According to r²SCAN+rVV10, MnVTe4 (P2/m) has an electric field gradient V$_{zz}$ at Mn of 1.58 ×10²¹ V/m², a quadrupole asymmetry parameter for manganese of 0.24, a magnitude of C$_{Q}$(Mn) of 12.6 MHz, a maximum manganese nuclear quadrupole resonance (NQR) frequency of 3.75 MHz, an electric field gradient V$_{zz}$ at V of -4.25 ×10²¹ V/m² and a quadrupole asymmetry parameter for vanadium of 0.87. At the DFT-r2SCAN level, Hf4AlAsN2 (P-6m2) shows a product of resistivity and electron mean free path along the least favourable axis of 27.7 ×10⁻¹⁶ Ω m². At the DFT-r2SCAN level, Mn$_{3}$Co intermetallic (P4/mmm) shows an average Bader volume per Mn atom of 12.6 Å³ and an average Bader volume per Co atom of 14.0 Å³. According to r²SCAN+rVV10, the potassium thallium neptunium bromide KTl$_{2}$NpBr$_{6}$ (P2$_{1}$/c) has a formation energy relative to the convex hull of 46 meV/atom, a cohesive energy of 3.48 eV atom⁻¹, a calculated density of 5.47 g cm⁻³ and a heat of formation with spin-orbit effects included of -1.479 eV atom⁻¹. At the DFT-r2SCAN level, Mg4Pd5Au (P4/mmm) shows an unscreened free-electron (Drude) plasma energy of 5.68 eV, a smallest eigenvalue of the unscreened plasma frequency tensor of 4.37 eV, a localised surface plasmon Q factor (−ε$_{1}$/ε$_{2}$) for 633 nm light of 0.77, a solar absorptivity of the opaque material of 30 %, a fraction of daylight transmitted by a 10-nm-thick film of 36 % and a hyperbolic bandwidth of 0.00 eV. According to r²SCAN+rVV10, tin monotelluride (P6$_{3}$/mmc) has an enthalpy of formation of -0.2 eV atom⁻¹. As measured, SnTe (cubic, Fm-3m) has a formation enthalpy of -61.1 kJ/mol. According to DFT-r2SCAN, the rubidium zinc scandium fluoride Rb$_{2}$Zn$_{3}$ScF$_{12}$ (R$\bar{3}$m) has an ε$_{2}$ at 3 eV excluding the intraband (Drude) term of 0.13 and an ε$_{2}$ at 5 eV excluding the intraband (Drude) term of 0.05. According to DFT-r2SCAN, the scandium tungsten carbide ScWC$_{2}$ (R$\bar{3}$m) has an average Bader volume per Sc atom of 8.7 Å³, an average Bader volume per W atom of 11.4 Å³ and an average Bader volume per C atom of 12.1 Å³. At the DFT-r2SCAN level, PdAl5 (I4/mcm) shows a L* value of 85, a CIELAB a* of -1, a b* (CIELAB color) of -2 and a C* value in CIELAB color space of 2. At the r²SCAN+rVV10 level, the sodium bismuth protactinium selenide Na$_{2}$Bi$_{2}$PaSe$_{6}$ (C2/m) shows a nearest-neighbour Pa–Se distance of 2.86 angstrom, a nearest-neighbour Bi–Se distance of 2.91 angstrom and a nearest-neighbour Na–Se distance of 2.99 angstrom. According to r²SCAN+rVV10, the barium bismuth arsenide Ba$_{8}$Bi$_{5}$As (I$\bar{4}$) has a product of resistivity and electron mean free path along the least favourable axis of 46.6 ×10⁻¹⁶ Ω m². According to DFT-r2SCAN, the lanthanum aluminum fluoride LaAlF$_{6}$ (Fm$\bar{3}$m) has an elastic stiffness constant C$_{11}$ of 215 GPa, an elastic stiffness constant C$_{12}$ of 23.0 GPa and an elastic stiffness constant C$_{44}$ of 12.5 GPa.